| compound | space group | case | method | remark | result |
|---|---|---|---|---|---|
| the reaction SiH2I2* → SiHI2* + H* on Si-terminated NbSi2(10-12) precovered with 16.3 F per nm² | - | 1.53 nm² cell | harmonic transition-state theory on optB88-vdW//rev-vdW-DF2 | the same calculation in rev-vdW-DF2 missed its lab check on clean surfaces' barriers; the surface itself rearranges; it may split as it lands; the layer has a lower arrangement that the search missed; the layer rearranges into a higher form than its reference, and a lower one may exist; may include a further rebuilding of the surface; only an estimate, as no saddle converged | log10 of the forward rate constant in s⁻¹ (200 °C) -9.9; log10 of the forward rate constant in s⁻¹ (300 °C) -5.9; log10 of the forward rate constant in s⁻¹ (400 °C) -3.1 |
| vacancy on the Ga site near the interface of Si$_3$N$_4$ on both polar surfaces of Al$_{0.25}$Ga$_{0.75}$N | - | 3.9 Å into the Al0.25Ga0.75N from interface 2, the N face, (000-1), of Al0.25Ga0.75N against Si3N4, at a site bonded to 4 N | HSE06 | one site in one model | net spin moment (charge state +1) 4 μB; shortest distance across the vacancy, N-N (charge state +1) 3.55 Å; largest Hirshfeld spin of one atom, on N (charge state +1) 0.75 μB |
| cubic Y2O3 | Ia-3 | Al on Y's site next to Al on Y's site, charge +1, spin 1/2, on the Y site with 6 O at a mean 2.28 Å and the Y site with 6 O at a mean 2.28 Å, about C1 symmetry, nucleus: Al with 5 O at 1.85 to 1.97 Å, part of the defect, 1.97 Å from the atom with the most spin | HSE06 | a lower, rearranged state exists; the isotropic part lacks core polarization | principal ²⁷Al hyperfine value (smallest in size) -19.9 MHz; principal ²⁷Al hyperfine value (middle in size) -22.5 MHz; principal ²⁷Al hyperfine value (largest in size) -22.6 MHz |
| gas-phase reaction WCl$_5$ + CH$_3$CH$_2$OH → W(CH$_3$CH$_2$O)Cl$_4$ + HCl | - | - | CCSD(T)//ωB97X-D3(BJ) | the same calculation in ωB97M-V missed its lab check on transition metals' reaction enthalpies; strong spin-orbit coupling is left out | reaction enthalpy at 298 K -58.3 kJ/mol |
| hydroxylated ($\bar{1}$11) surface of monoclinic HfO$_2$ with 2.3 terminal OH/nm² and 2.3 bridging OH/nm² | - | band of the O-H stretch of hydrogen-bonded OH bonded to two Hf (the highest in wavenumber of 3 such; one mode per cell) at the reacting site after the step O-H* + TaCl5 → O-TaCl4* + HCl, 1.3 nm² cell | PBEsol | not checked against measurements; the product may have lower forms | infrared intensity (per cell, field normal to the surface) 290 km/mol |
| germanium | Fd$\bar{3}$m | ordered alloy with O substituting for 1 of 16 Ge atoms, neutral Ge15O cell of symmetry Imm2, in tension along [111], other stresses relaxed | r2SCAN | the cell distorts with no load, and only one orientation of that was followed | strain energy (at 1% tensile strain) 0.9 meV/atom; strain energy (at 2.5% tensile strain) 5.1 meV/atom; strain energy (at 5% tensile strain) 19.5 meV/atom; strain energy (at 7.5% tensile strain) 41.8 meV/atom; strain energy (at 10% tensile strain) 70.6 meV/atom; strain energy (at 12.5% tensile strain) 104.0 meV/atom |
| polar o-phase (Pca21) Hf$_{0.5}$Zr$_{0.5}$O$_2$ (111) layer between two grounded Ir (111) contacts | - | 6 cation planes thick, ordered alloy, fcc Ir strained to fit the film, abrupt single-domain model, polarization counted from cubic fluorite, with 1/2 H added for each outermost cation at its top interface, polarized away from the top interface | RPBE on r²SCAN+rVV10 geometries | not checked against measurements | out-of-plane electric field in the film (negative if it opposes the polarization) 0.6 MV/cm |
| Ca-doped tetragonal (P42/nmc) Hf$_{0.25}$Zr$_{0.75}$O$_2$ with Ca on 6.25% of cation sites and compensating vacancies on 3.12% of O sites | - | stress-free, one quasi-random Zr23Hf7Ca2O62 cell | r2SCAN | the same calculation in r2SCAN+rVV10 missed its lab check; the tetragonal cell is distorted, and is tetragonal only on average | energy relative to the polar Pca21 phase -21.5 meV per formula unit |
| α-cristobalite SiO$_2$(101) surface with 2.4 OSi(CH3)3 and 2.4 OH groups per nm² | - | C atom (in C10H10Ni; bonded to H and 2 C, and to Si of the surface) of reacted NiCp2 (turned into C11H13Ni (with CH3 from the slab, on Si)), coverage 0.61 per nm² | PBEsol ΔSCF on r²SCAN+rVV10 geometries | its lab check passed, but had no case like this; one of several forms of this termination; other products may be lower | core-level C 1s binding energy (from the vacuum level of the adsorbate-free surface, calibrated to one measured line) 288.65 eV |
| reaction Al(C2H5)2(Cp)* → Al(C2H5)(Cp)* + C2H5* on Al-terminated Ni2Al3(10-11) | - | - | harmonic transition-state theory on rev-vdW-DF2 | this method missed its lab check on barriers; an adsorbate's ring lies on the surface, and has nearly left its metal; no saddle was found on the path | log10 of the forward rate constant in s⁻¹ (200 °C) 9.7; log10 of the forward rate constant in s⁻¹ (300 °C) 10.1; log10 of the forward rate constant in s⁻¹ (400 °C) 10.5; log10 of the backward rate constant in s⁻¹ (300 °C, per site at unit coverages) 6.1 |
| niobium | Im$\bar{3}$m | Mo substitutional (MoNb) | PBEsol | this method missed its lab check | isotropic principal value of the elastic dipole (positive if it expands the crystal) -2.9 eV |
| gaseous SnH(NMe2)2 | - | name: bis(dimethylamido)hydridotin | G0W0@ωB97X-D3(BJ)//ωB97X-D3(BJ) | not checked against measurements | binding energy of occupied level 19 (counted from the highest, with levels of like energy grouped) 22.7 eV; binding energy of occupied level 20 (counted from the highest, with levels of like energy grouped) 27.2 eV |
| Zn2SnO4 | P4122 | Be on Zn's site, on the 4a site with 6 O neighbours at a mean 2.13 Å | DD-RSH-CAM | - | distance from the Be atom to its nearest neighbour, O (charge +2) 1.61 Å; displacement of the Be atom from the lattice site (charge +2) 0.63 Å; distance from the Be atom to its nearest neighbour, O (charge +1) 1.56 Å; displacement of the Be atom from the lattice site (charge +1) 0.86 Å; distance from the Be atom to its nearest neighbour, O (charge 0) 1.56 Å; displacement of the Be atom from the lattice site (charge 0) 0.78 Å |
| O vacancy with 2 added F atoms near the amorphous La$_2$O$_3$/amorphous HfO$_2$ interface | - | 0.5 Å into the amorphous HfO2 from interface 1 | TASK | one site in one model; one charge is only metastable; the glass itself may hold the carrier; includes a wider rearrangement of the stack; its depth differs with its charge; the same calculation in HSE06 missed its lab check | transition level above valence band of amorphous La2O3 (+1/0) -0.67 eV |
| reaction Co(iPr-amd)2(g) + Si2H6(g) → CoSi2(s) + 4 CH3CCH(g) + 2 CH3CN(g) + 9 H2(g) + N2(g) | - | iPr-amd: N,N'-diisopropylacetamidinate | rev-vdW-DF2 | this method missed its lab check, putting depositions too far uphill | electronic reaction energy 10.67 eV; reaction free energy with each gas at 1 bar (200 °C) -0.93 eV; reaction free energy with each gas at 1 bar (300 °C) -2.93 eV; reaction free energy with each gas at 1 bar (400 °C) -4.93 eV |
| SiO$_2$ on Si$_{0.75}$Ge$_{0.25}$(110) strained to the silicon lattice | - | Si dangling bond (backed by three Si, a centre of the Pb family) near the interface, 0.7 Å into the Si0.75Ge0.25 from interface 2, total charge -1, reaction: Si-H + H in a bond of the channel → bare Si + H2 | r2SCAN | one path at one site in one model; the bonds that change differ from those named; a lower spin state wasn't relaxed; only H's modes are counted; the same calculation in HSE06 missed its lab check | zero-point correction to the forward barrier (with hydrogen) -0.049 eV; zero-point correction to the forward barrier (with deuterium) -0.034 eV; zero-point correction to the reverse barrier (with hydrogen) -0.031 eV; zero-point correction to the reverse barrier (with deuterium) -0.022 eV; zero-point correction to the reaction energy (with hydrogen) -0.018 eV; zero-point correction to the reaction energy (with deuterium) -0.012 eV |
| amorphous indium gallium zinc oxide with an atomic ratio of In:Ga:Zn = 3:1:1 | - | O atom (bonded to 1 In, 1 Ga and 2 Zn; 2.77 Å from the defect) at an O vacancy with one H 3.9 Å away (charge -1; as H on metal; the missing O was bonded to 2 In and 1 Zn; the metals nearest to the vacant site are Ga at 1.1 Å, Zn at 1.8 Å, Zn at 2.0 Å, In at 3.3 Å and Zn at 3.4 Å) | r2SCAN | such values missed their lab check; a learned potential made the glass; it may ionize in a larger cell; metals trap two of the electrons, and in HSE06 such forms are almost never as stable as charge +1 | quadrupole coupling C_Q of ¹⁷O 3.30 MHz; field-gradient asymmetry η 0.89 |
| Fe on Ga's site with added H near the interface of SiO2 on the polar faces of GaN | - | 3.2 Å into the GaN from interface 1, the Ga face, (0001), of GaN against SiO2 | HSE06 | one site in one model; its depth differs with its charge; not checked against measurements | transition level above valence band of GaN (+1/0) 1.10 eV |
| gaseous methanol (MeOH) | - | O atom (bonded to H and C), isolated molecule | CCSD(T) with a fixed core hole on r²SCAN+rVV10 geometries | - | core-level O 1s binding-energy shift (relative to O bonded to 2 H in gaseous H2O) -0.77 eV |
| clean (0001) surface of ruthenium | - | gain peak (mostly the C-H stretch of CH bonded to two C and N) in the infrared difference spectrum (after less before, reacting groups only, field normal to the surface, 20 cm-1 line width) of the step SiH3(NiPr2) → SiH3* + NiPr2*, 1.0 nm² cell | r²SCAN+rVV10 | not checked against measurements; the product may have lower forms | infrared intensity gained (per cell, as that of one line of the same height) 39 km/mol |
| gas-phase ligand exchange between HfF$_4$ and BCl$_3$ to form HfClF$_3$ and BCl$_2$F | - | - | ωB97M-V//ωB97X-D3(BJ) | not checked against measurements | transition-state enthalpy at 298 K (relative to the separated reactants, singlet path, step 1 of 2) -15.3 kJ/mol |
| O vacancy with added OH near the interface of SiO2 on Si(001) (model 2) | - | 0.8 Å into the Si from interface 1 | r2SCAN | one site in one model; a metastable level in HSE06; a lower structure may be missing; the same calculation in HSE06 missed its lab check | transition level above valence band of Si (0/-1) 0.69 eV |
| the aqueous oxidation of the Si-H bond of SiH(OH)2-H by peracetic acid | - | 3 further explicit waters, etchant at 1 mol/L, multistep oxidation | PBE0-D3(BJ)/SMD//B3LYP-D4 | this method missed its lab check | Gibbs energy of the reactant complex relative to the separated reactants (25 °C) 12.9 kJ/mol; Gibbs energy of the first transition state relative to the separated reactants (Si-O forms and 3 H transfers, 25 °C) 65.0 kJ/mol; Gibbs energy of the first intermediate relative to the separated reactants (adduct, 25 °C) 36.2 kJ/mol; Gibbs energy of the second intermediate relative to the separated reactants (adduct, 25 °C) 57.1 kJ/mol; Gibbs energy of the third transition state relative to the separated reactants (H-O forms, Si-H breaks and O-O breaks, 25 °C) 78.5 kJ/mol; Gibbs energy of the product complex relative to the separated reactants (25 °C) -439.2 kJ/mol |
| ZnO(10$\bar{1}$0) (wurtzite), hydroxylated, with 3.0 terminal OH/nm², 3.0 bridging OH/nm² and 3.0 H$_2$O/nm² | - | C atom (in C5H7O2; bonded to O and 2 C; one of 2 alike) of reacted acetylacetone (enol) (split into C5H7O2 (on Zn) and H (on O)), coverage 0.75 per nm² | r²SCAN on r²SCAN+rVV10 geometries | other products may be lower | Bader charge of C (ground state) 0.81 e; range of the initial-state C 1s shifts over the like atoms (highest less lowest) 0.06 eV |